First-principles data

We ran DFT-PBEsol on the (11-20) surface of Sn2SeTe (space group R-3m, No. 166) (d_slab = 6.5 Å) and found that its surface energy is 0.51 J/m². We ran DFT-PBE on the (001) surface of tetragonal WSi2 (space group I4/mmm, No. 139) (d_slab = 11.8 Å) and found that its mean distance to the nearest neighbour is 2.578 Å, its distance between the film's outermost nuclei is 10.36 Å and its shortest distance between two atoms is 2.551 Å. We ran DFT-PBE on Si substituting for Al in CuAlGe2P4 (space group I-4) (1 in 4) and found that its substitution energy is 1.34 eV. When the (100) surface of Mo2SiGe (space group P21, No. 4) (d_slab = 9.9 Å) is calculated with DFT-PBE, the surface energy is 1.81 J/m². We ran PET-OMat-S (machine-learned potential) on the point defect V_Sc× in GaScO3 (space group R32, No. 155) (40-atom supercell, referenced to the pure elements) and found that its defect formation energy is 12.25 eV. When Rb2B2SeS5 (space group P21, No. 4) is calculated with PET-MAD-S 1.6+D3(BJ) (machine-learned potential), the shear modulus (Hill average) is 10.73 GPa, the Young's modulus (Hill average) is 27.68 GPa, the highest zone-centre vibration of the computed cell is 726.2 cm⁻¹, the energy of mixing from RbBSe3 and RbBS3 in the P21/c structure is -7.739 meV/atom, the Poisson's ratio (Hill average) is 0.290 and the longitudinal speed of sound in a polycrystal is 3.422 km/s. We ran PET-OMat-S+D3(BJ) (machine-learned potential) on the point defect V_In× in CdInAlO4 (space group R3m, No. 160) (28-atom supercell, referenced to the pure elements) and found that its defect formation energy is 8.37 eV. When Ge3C (space group R3m, No. 160) is calculated with DFT (r2SCAN), the lattice constant a is 3.634 Å and the lattice constant c is 72.21 Å. When a 2D sheet of Bi2InSbS2Te4 (space group Pm, No. 6) (thickness of 2 layers) is calculated with HSE06@PBE, the computed smallest direct gap is 1.051 eV. We ran PBE+D3(BJ) on Sb4AsTe4Br (space group Cm, No. 8) and found that its computed smallest direct gap is 0.250 eV. When a neutral Ir-on-Y antisite in C15 YIr2 (space group Fd-3m) (24-atom cell, Y-rich) is calculated with MACE-MPA-0 (machine-learned potential), the defect formation energy is 5.00 eV. We ran DFT (LDA) on a 2D sheet of MoVS4 (space group Pmma, No. 51) (thickness of 2 layers) and found that its cleavage energy is 0.43 J/m².